Computed values

PET-MAD-S 1.6 (machine-learned potential) gives cubic ordered Sc0.25Al0.75N (space group P-43m, #215) a compression modulus of 181 GPa.
MACE-MPA-0 (machine-learned potential) gives trigonal MgCd5S3Te3 (space group P3m1, #156) a compression modulus of 40 GPa.
r2SCAN gives hexagonal ScAgO2 (space group P63/mmc, #194) (same cell size and shape as LuAgO2) a compression modulus of 80 GPa.
r2SCAN predicts that tetragonal CdZrN2 (space group I41/amd, #141) has a compression modulus of 182 GPa.
r2SCAN gives Co3Pt4Cu5 (space group P3m1) a compression modulus of 204 GPa.
SevenNet-0 (machine-learned potential) gives monoclinic Cs2In3I2Br3 (space group C2/m, #12) (remark: doubtful: it relaxed to a cell whose proportions differ from the given one's by over 8%) a compression modulus of 8 GPa.
PBEsol gives hexagonal Ba2PdNiSb2 (space group P-6m2, #187) a compression modulus of 57 GPa.
HSE06 predicts that tetragonal V3Co2Pt (space group P4/mmm, #123) has a compression modulus of 264 GPa.